{"formula": "monoclinic AuZn", "sg": "No. 10", "xc": "DFT-r2SCAN", "density of states at the Fermi level [per eV per atom]": 0.22}
{"formula": "tetragonal Ti5Ru4Au", "sg": "No. 123", "xc": "DFT-r2SCAN", "CIE L*": 80, "color coordinate a*": 1, "CIE b*": -2, "C* (CIELAB color)": 2}
{"formula": "BaPdAlSi2", "sg": "I-4m2", "xc": "DFT-r2SCAN", "calculated energy band gap [eV]": 0.00}
{"formula": "triclinic C4H6CdClN3O3S", "sg": "No. 2", "xc": "r2SCAN+rVV10", "hydrostatic pressure coefficient of the energy gap [meV/GPa]": -49.3, "calculated band gap volume deformation potential [eV]": 1.32, "calculated dE_g^dir/d ln V [eV]": 1.36, "bulk modulus [GPa]": 26.9}
{"formula": "Ba2Rh4SnSb3", "sg": "P-4m2", "xc": "DFT-r2SCAN", "bare plasma frequency ω_pl [eV]": 3.64, "root mean square (RMS) electron velocity on the Fermi surface [×10⁵ m/s]": 4.53, "ρ·λ [×10⁻¹⁶ Ω m²]": 17.7, "ω_p,min [eV]": 2.50, "largest principal value of ω_p [eV]": 4.10, "ρ_0λ along the best axis [×10⁻¹⁶ Ω m²]": 13.9}
{"formula": "cubic Fr2NaHoBr6", "sg": "No. 225", "xc": "r2SCAN+rVV10", "cell volume per atom [A^3/atom]": 35.4}
{"formula": "cubic Fr2TlYBr6", "sg": "No. 225", "xc": "r2SCAN+rVV10", "formation enthalpy [eV per atom]": -1.87}
{"formula": "monoclinic CaBiF5", "sg": "No. 15", "xc": "DFT-r2SCAN", "mean Ca Bader volume [Å3]": 12.3, "mean Bi Bader volume [Å3]": 18.2, "mean F Bader volume [Å3]": 18.4}
{"formula": "monoclinic LiTmIn2Cl6", "sg": "No. 14", "xc": "r2SCAN+rVV10", "out-of-plane hole effective mass (⊥ ab) [mₑ]": 0.89, "hole effective mass along a [mₑ]": 3.2, "effective hole mass parallel to b [mₑ]": 4.7}
{"formula": "orthorhombic Mg5BiSb2", "sg": "No. 71", "xc": "r2SCAN+rVV10", "CIE L*": 72, "color coordinate a*": 1, "CIE b*": 0.00, "C* (CIELAB color)": 1}
{"formula": "monoclinic Cu2PdO4", "sg": "No. 12", "xc": "r2SCAN+U", "mean Cu Bader volume [Å3]": 9.8, "mean Pd Bader volume [Å3]": 11.3, "mean O Bader volume [Å3]": 11.1}
{"formula": "orthorhombic Ba3IrZn2", "sg": "No. 62", "xc": "DFT-r2SCAN", "average net Bader charge per Ba atom [e]": 1.03, "average net Bader charge per Ir atom [e]": -1.62, "average net Bader charge per Zn atom [e]": -0.73}
{"formula": "orthorhombic Hf3CBi2", "sg": "No. 71", "xc": "r2SCAN+rVV10", "DOS at the Fermi level (SOC included) [per eV per atom]": 0.50}
{"formula": "trigonal BaGeRuO6", "sg": "No. 149", "xc": "DFT-r2SCAN", "remark": "elastically unstable", "stiffness matrix element C11 [GPa]": 186, "stiffness matrix element C12 [GPa]": 133, "stiffness matrix element C13 [GPa]": 53.3, "stiffness matrix element C33 [GPa]": 114, "stiffness matrix element C44 [GPa]": 30.6, "stiffness matrix element C15 [GPa]": 26.5}
{"formula": "orthorhombic Ba7BiSe5", "sg": "No. 63", "xc": "r2SCAN+rVV10", "bulk modulus [GPa]": 34}
{"formula": "TaS3", "sg": "P21/m", "xc": "r2SCAN+rVV10 shifted to the HSE06 gap", "n (λ = 589 nm, E at 16° to a)": 3.30, "refractive index at 589 nm for light polarized along b": 3.56, "index of refraction at 589 nm for light polarized 34° from the c-axis": 5.22}
{"formula": "trigonal Sr3Ni2Cu2Sb4", "sg": "No. 164", "xc": "r2SCAN+rVV10", "reflectance dip wavelength [nm]": 700, "dip reflectivity R_dip [%]": 27}
{"formula": "orthorhombic IrF4", "sg": "No. 19", "xc": "DFT-r2SCAN", "effective hole mass parallel to b [mₑ]": 7.5, "hole effective mass along the c axis [mₑ]": 25}
{"formula": "monoclinic PtF4", "sg": "No. 13", "xc": "r2SCAN+rVV10", "first-neighbor distance r(Pt–F) [Å]": 1.87}
{"formula": "SrPd(SO4)2", "sg": "R-3", "xc": "DFT-r2SCAN", "in-plane (ab) hole effective mass [mₑ]": 3.8, "hole effective mass along the c axis [mₑ]": 32}
{"formula": "ErAl3", "sg": "Pm-3m", "xc": "DFT-r2SCAN", "formation enthalpy [eV per atom]": -0.46}
{"formula": "LaTcSiN", "sg": "P4/nmm", "xc": "DFT-r2SCAN", "first-neighbor distance r(Si–N) [Å]": 1.77, "first-neighbor distance r(Tc–Si) [Å]": 2.43, "first-neighbor distance r(La–N) [Å]": 2.45}
{"formula": "tetragonal Mn6FeSnN2", "sg": "No. 123", "xc": "DFT-r2SCAN", "⟨ε_2^inter⟩ (800–2500 nm)": 29}
{"formula": "tetragonal NpOBr4", "sg": "No. 87", "xc": "r2SCAN+rVV10", "m_e* in the ab plane [mₑ]": 17, "effective mass of electrons along the crystallographic c axis [mₑ]": 1.4}
{"formula": "rhombohedral Ca4Ag2ZnIn", "sg": "No. 166", "xc": "DFT-r2SCAN", "R at λ = 450 nm [%]": 46, "R at λ = 550 nm [%]": 30, "R at λ = 633 nm [%]": 63, "R at λ = 650 nm [%]": 68}
{"formula": "Ca4MnO5", "sg": "I4/m", "xc": "r2SCAN+U", "T_MF [K]": 40, "asymptotic Curie temperature [K]": -41, "energy span of the magnon dispersion [meV]": 4.2, "highest magnon speed [km/s]": 3.0, "slowest magnon speed [km/s]": 0.39}
{"formula": "tetragonal Mg4Bi2N", "sg": "No. 139", "xc": "DFT-r2SCAN", "bulk modulus [GPa]": 60}
{"formula": "AuInSn", "sg": "F-43m", "xc": "DFT-r2SCAN", "first-neighbor distance r(Au–In) [Å]": 2.87, "first-neighbor distance r(Au–Sn) [Å]": 2.87}
{"formula": "monoclinic Ba3Au2P4", "sg": "No. 12", "xc": "r2SCAN+rVV10", "formation enthalpy [eV per atom]": -0.94}
{"formula": "YCo2RuGa4", "sg": "R-3m", "xc": "DFT-r2SCAN", "calculated energy band gap [eV]": 0.00}
{"formula": "monoclinic Ag2SeCl", "sg": "No. 14", "xc": "DFT-r2SCAN", "hole effective mass along the c axis [mₑ]": 0.54, "effective hole mass parallel to b [mₑ]": 0.89, "hole effective mass along a* [mₑ]": 44}
{"formula": "tetragonal HfTaMn2", "sg": "No. 123", "xc": "DFT-r2SCAN", "bulk modulus [GPa]": 201}